Ca7SnN6 (Ibam) by DFT-HSE06 → formation energy -0.7 eV/atom